First-principles data

formula, space group, system, functional, remark, result
MgIn₃, "Pm-3m, No. 221", r2SCAN structure, r2SCAN+SOC, -, ballistic conductance per unit area across the (001) plane 0.757 ×10¹⁵ S/m²; ballistic conductance per unit area across the (110) plane 0.772 ×10¹⁵ S/m²; ballistic conductance per unit area across the (111) plane 0.755 ×10¹⁵ S/m²
clean Co(0001) surface, -, "surface Co atom (bonded to 9 Co, and to S of the adsorbate; 0.1 Å above the adsorbate-free surface's top heavy atom) beside reacted H2S (split into S (on Co) and 2 × H (on Co)), coverage 1.19 per nm²", r2SCAN ΔSCF on r2SCAN+rVV10 geometries, "its calibration, in a metal, may not carry over; other products may be lower; about the mean of a spin-split line", Co 2p3/2 core-electron binding energy (CEBE) from E_F on a scale anchored to one measured line 778.39 eV
SiGe (F-43m) with 6.25% of the Si atoms replaced by Bi (1.5×10²¹ cm⁻³), -, "ordered alloy, periodic array of neutral dopants, at the undoped r2SCAN lattice, no spin-orbit coupling", TASK on r2SCAN geometries, not checked against measurements, "VBM energy of the doped crystal relative to the pristine VBM, after alignment at the host cores -0.042 eV; spectral weight P_Km(k) of the valence band edge state 96 %; VBM weight on Bi 5.8 %; ΔE_C on doping (host-core aligned) -0.182 eV; fraction of spectral weight preserved at the conduction band edge 83 %; Bi-projected weight of the conduction-band edge 10 %"
thermal atomic layer deposition of PtSi from sequential PtF₆ and SiH₃N(CH₃)₂ pulses on the silicon-terminated PtSi(011) surface (lattice parameters b < a < c), -, "doses: 10 Pa for 2 s then 100 Pa for 10 s, with 5 s purges", a mean-field microkinetic model on r2SCAN+rVV10//rev-vdW-DF2 (worse than guessing on published processes), "this model missed its lab check; some by-products' volatility is assumed; saturation is unsure, as dense layers rebuild the surface; self-limited growth; the amount may depend on the film's assumed reach; the outcome rests on a by-product's vapour pressure, which is very unsure", net growth per cycle of platinum at a deposition temperature of 200 °C 7.9 atoms/nm²; net growth per cycle of silicon at a deposition temperature of 200 °C 7.9 atoms/nm²
gaseous GaMe2(OtBu), -, -, PBE0-D3(BJ), -, minimum Ga-C distance from the central atom to a ligand 1.946 Å; longest gallium-carbon distance from centre to ligand 1.956 Å; Ga-O bond length (central atom to ligand) 1.790 Å; intrinsic atomic orbital charge on the central Ga 1.01 e; Q_Bader of the central Ga 1.47 e
product complex (PC) for the ligand exchange Nb(CH₃)₃Cl₂(g) + Al(CH₃)₃(g) → Nb(CH₃)₄Cl(g) + Al(CH₃)₂Cl(g), -, singlet, ωB97X-D3(BJ), -, Nb–Cl separation for the bond that undergoes scission in the reaction 2.61 Å; MBO(Nb–Cl) for the bond broken during the reaction 0.56; Al–C separation for the bond that undergoes scission in the reaction 3.85 Å; MBO(Al–C) for the bond broken during the reaction 0.00; r_Nb–C (bond formed during the reaction) 2.14 Å; Nb–C Mayer BO (bond made in the reaction) 1.15
[Cd(C₂H₇NO)(H₂O)₄]2+ cation in aqueous media, -, "octahedral, singlet, ligand bound by 1 alcohol OH and 1 amine N, protonated at coordinated alcohol O; ligand, in any protonation state: ethanolamine", ωB97M-V/SMD//B3LYP-D4 with 12 explicit outer waters, -, total charge on the outer waters from IAO population analysis 0.38 e
zincblende SiC, -, "B dopant on a Si site paired with a B dopant on a Si site, in its lowest form at each charge", HSE06, the pair may not be bound; not checked against measurements, "hydrostatic strain-induced shift in formation energy for charge state q = -2 at ΔV/V = -1.5%, with E_F at the valence band maximum -267 meV; hydrostatic strain-induced shift in formation energy for charge state q = -2 at ΔV/V = +1.5%, with E_F at the valence band maximum 256 meV; formation energy shift for q = -2 at E_F = E_V under -2% in-plane biaxial strain on (001), energetically preferred orientation -656 meV; formation energy shift for q = -2 at E_F = E_V under +2% in-plane biaxial strain on (001), energetically preferred orientation 138 meV; change in defect formation energy at -1% strain under uniaxial stress along [110] for charge state -2, most favorable orientation, Fermi level at the VBM -265 meV; change in defect formation energy at +1% strain under uniaxial stress along [110] for charge state -2, most favorable orientation, Fermi level at the VBM 35 meV"
adlayer of CH₃CH(CH₃)O on Al-terminated γ-TiAl(110), -, 1.37 nm² cell, r2SCAN+rVV10//rev-vdW-DF2, "not checked against measurements; the surface itself rearranges; at best metastable in rev-vdW-DF2; may be far too high, as forms that rebuild the surface were set aside; the slab's lower magnetic state isn't used", "mean formation energy per adsorbate at 8.8 per nm², referenced to CH₄(g), H₂O(g) and H₂(g) 3.22 eV"
clean silicon (001) surface with a 2×1 reconstruction, -, "reaction SnH4(g) → SnH3* + H* (dissociative adsorption) at the two atoms of one dimer (bare Ge and bare Ge), 2.36 nm² cell", r2SCAN+rVV10, -, "zero-point vibrational energy (ZPVE) correction to the barrier height, measured from the adsorbed state -0.01 eV; ZPE correction to the transition state energy, referenced to the separated reactants 0.02 eV; zero-point energy correction to the adsorption energy before reaction 0.04 eV; zero-point vibrational energy (ZPVE) correction to the reaction energy of the product relative to the separated reactants 0.06 eV"
intermediate in the aqueous cleavage of the Si-H bond of Si(SiH3)(CH3)(OH)-H (a cluster model of silicon with carbon) by water, -, "3 further explicit waters, in pure water, associative path; at this point: adduct", B3LYP-D4/C-PCM, -, Si–H distance to the leaving group 1.567 Å
hydroxylated α-cristobalite SiO₂(101) with 4.9 single silanols per nm², -, "reaction O-Hf(NEt2)3* + H2O + H2O → O-Hf(NEt2)2(OH)* + HNEt2 + H2O (co-reactant's ligand exchange; following O-H* + Hf(NEt2)4 → O-Hf(NEt2)3* + HNEt2; the grafted Hf is bonded to one O and one OH of the surface), 1.63 nm² cell", transition-state theory on HSE06-D3(BJ)//r2SCAN+rVV10, r2SCAN+rVV10 missed its lab check on barriers; a barrierless path may exist; a higher saddle may lie on the way; a lower path may exist, log10 of the rate coefficient in s⁻¹ for crossing the barrier out of the adsorbed state at 100 °C 5.1; log10 of the rate coefficient in s⁻¹ for crossing the barrier out of the adsorbed state at 200 °C 6.5; log10 of the rate coefficient in s⁻¹ for crossing the barrier out of the adsorbed state at 300 °C 7.4; log10 of the rate coefficient in s⁻¹ for crossing the barrier out of the adsorbed state at 400 °C 8.0
amorphous In-Ga-Zn oxide (In:Ga:Zn = 2:1:1), -, "O atom (bonded to 3 In; 2.82 Å from the defect) at an O vacancy holding one H (charge -1; as H on metal; the missing O was bonded to 3 In and 1 Zn; nearest metals In at 2.0 Å, In at 2.1 Å, Zn at 2.3 Å, In at 2.5 Å and Zn at 3.3 Å)", LAK on r2SCAN geometries, "such values missed their lab check; a learned potential made the glass; it may ionize in a larger cell; metals trap two of the electrons, and in HSE06 such forms are almost never as stable as charge +1; includes a lasting rearrangement of the glass", ¹⁷O quadrupole coupling C_Q (eQV_zz/h) 4.94 MHz
antipolar Pbca phase of HfO₂ with Sr substituted on 3.12% of the cation sites and 1.56% of the O sites vacant for charge compensation, -, "clamped to the polar phase's (111) plane at +1% biaxial strain, in its own lowest orientation, one quasi-random Hf31SrO63 cell", r2SCAN+rVV10, -, average QTAIM atomic charge of Sr 1.60 e; average QTAIM atomic charge of Hf 2.73 e; average QTAIM atomic charge of O -1.37 e
Cu in place of one Si atom 0.4 Å below the Si-terminated ZrSi2(021) surface, -, "axes c < a < b, Cu relaxes off the site", rev-vdW-DF2, -, vertical position of Cu above the clean surface's outermost atoms -2.18 Å; off-center displacement of Cu 1.77 Å; nearest Cu–Si separation 2.25 Å; Bader charge of the copper atom -0.74 e; Δr_max (host atoms) 0.27 Å
elementary step CH_ads → C_ads + H_ads at the Si-terminated CoSi₂(111) surface, -, -, optB88-vdW//rev-vdW-DF2, not checked against measurements; the surface itself rearranges, reaction energy with each species adsorbed separately 0.56 eV
gas-phase dissociation CF3CF2CHF2⁻ (much stretched) → n-C3F7⁻ + H, -, "parent molecule: 1,1,1,2,2,3,3-heptafluoropropane", ωB97M-V//ωB97X-D3(BJ), not checked against measurements; the ion is at best metastable, dissociation energy (T = 0 K) 2.11 eV
an antiparallel bilayer of HfSe2 sliding from AbC AcB to AbC BaC stacking, -, "at +4% biaxial strain, sites lettered from the bottom, anions in capitals", rev-vdW-DF2, not checked against measurements; sensitive to the choice of valence shells, "Frenkel-Kontorova shear soliton energy 0.618 eV/nm; E_DW (tensile wall, FK model) 0.921 eV/nm; Frenkel–Kontorova width of a tensile-type domain wall 6.40 nm"
gaseous TaF5(NH3), -, name: amminepentafluorotantalum, ωB97X-D3(BJ), -, maximum F–Ta–N valence angle 180 degrees
amorphous indium gallium zinc oxide with an atomic ratio of In:Ga:Zn = 3:1:1, -, "Zn atom (bonded to 5 O at 1.92 to 2.21 Å), defect-free, quenched sample 4", HSE06 on r2SCAN geometries, such values missed their lab check; a learned potential made the glass, zinc-67 quadrupolar coupling C_Q -26.8 MHz
amorphous HfO2 with 6.7 F per nm², -, "C atom (bonded to H and 2 C; one of 3 alike) of intact adsorbed pyridine, coverage 0.84 per nm²", r2SCAN ΔSCF on r2SCAN+rVV10 geometries, "not checked against measurements; one small patch, and a learned potential made the glass; the surface is metastable, as it has a lower form", "core-level C 1s binding-energy shift (relative to C bonded to H and 2 C in gaseous pyridine, 1.39 and 1.39 Å from its heavy neighbours) 0.20 eV; initial-state part of the C 1s shift (relative to C bonded to H and 2 C in gaseous pyridine, 1.39 and 1.39 Å from its heavy neighbours) 1.35 eV; final-state (screening) part of the C 1s shift (relative to C bonded to H and 2 C in gaseous pyridine, 1.39 and 1.39 Å from its heavy neighbours) -1.15 eV"
Si substituting for Mo at the coincidence interface of tetragonal MoSi2(110) with bcc Ta(110), -, "one antisite atom per 1.06 nm², matched at 3:7 surface cells, rotated by 24.7°, Ta strained by 1.4% and -3.1%", RPBE, "not checked against measurements; an idealized interface, with no sites tried inside the Ta", "lowest segregation energy, referenced to a substitutional site in bulk MoSi₂ (negative values favour segregation) -3.06 eV"
pre-reactive complex in the gas-phase reaction of ScCl₃ with CH₃CH(CH₃)OH forming Sc(CH₃CH(CH₃)O)Cl₂ and HCl, -, singlet, PW6B95-D3(BJ)//ωB97X-D3(BJ), not checked against measurements, relative enthalpy ΔH at 298 K (isolated reactants taken as zero) -148.0 kJ mol⁻¹
2H-MoS₂, "P6₃/mmc, No. 194", "Nb dopant on a Mo site paired with a H interstitial defect, 2H polytype, at the measured lattice, charge 0, Cs symmetry, local vibrational mode: the 2nd highest of 3, a bend or wag of H across its bond to S", RPBE, the structure may be metastable in r2SCAN, harm. freq. 532 cm⁻¹
gaseous SnHI, -, name: hydridoiodotin, ωB97M-V//ωB97X-D3(BJ), -, Sn 5p character of the added electron's orbital in the geometry-optimised anion 92 %; I 5p character of the added electron's orbital in the geometry-optimised anion 6 %; excess-electron orbital RMS radius (optimised anion) 2.1 Å
"Rh–Rh pair (neutral atoms, isolated)", -, "lowest electronic state found, classical scattering by the repulsive part of the potential, by centre-of-mass energy", scalar-relativistic PBE0, not checked against measurements, diffusion cross-section Q⁽¹⁾ at E = 100 eV 4.56 Å²; diffusion cross-section Q⁽¹⁾ at E = 300 eV 3.04 Å²; diffusion cross-section Q⁽¹⁾ at E = 1000 eV 1.80 Å²; diffusion cross-section Q⁽¹⁾ at E = 3000 eV 0.992 Å²
Pd₂Si, "P-62m, No. 189", "Fᵢ diffusion, in the fastest direction, along [001], under 1 bar each of HF and H2, as if the solution stayed dilute and no compound formed", PBEsol + harmonic transition-state theory on rescaled r2SCAN geometries and vibrations, not checked against measurements, log₁₀ of the permeability Φ (atoms m⁻¹ s⁻¹) at 100 °C -27.5; log₁₀ of the permeability Φ (atoms m⁻¹ s⁻¹) at 400 °C -7.3; log₁₀ of the permeability Φ (atoms m⁻¹ s⁻¹) at 800 °C 2.2
gas-phase oxidative addition of SiH₂Cl₂ to RhCl(CO)₂ to form Rh(SiH₂Cl)Cl₂(CO)₂, -, -, PBE0-D3(BJ)//ωB97X-D3(BJ), the same calculation in ωB97M-V missed its lab check on activation energies, activation enthalpy at 298 K relative to the separated reactants on the singlet surface -33.2 kJ mol⁻¹
the gas-phase dissociative ionization e⁻ + FeOBr2 → FeBr2⁺ + O + 2 e⁻, -, -, r2SCAN-D4//ωB97X-D3(BJ), not checked against measurements; the double hybrid and the other functionals disagree, 0 K thermochemical limit for the reaction 12.55 eV
Y-doped monoclinic ZrO₂ (P21/c) with Y on 12.5% of cation sites and charge-compensating vacancies on 3.12% of O sites, -, "clamped to the polar phase's (001) plane at +2% biaxial strain, in its own lowest orientation, one quasi-random Zr28Y4O62 cell", r2SCAN+rVV10, -, average QTAIM atomic charge of Y 2.24 e; average QTAIM atomic charge of Zr 2.67 e; average QTAIM atomic charge of O -1.35 e
w-GaN with Zn at 18.8% of the metal sites and charge-balancing vacancies at 6.25% of the N sites, -, "stress-free, one quasi-random Ga39Zn9N45 cell", r²SCAN, not checked against measurements, piezoelectrically stiffened longitudinal sound velocity along the c axis 7.40 km/s
surface reaction MoO(N(CH₃)₂)(ads) → Mo(N(CH₃)₂)(ads) + O(ads) on Mo(110), -, -, r2SCAN+rVV10//rev-vdW-DF2, this method puts whole depositions too far uphill, reaction energy with each species adsorbed separately 0.07 eV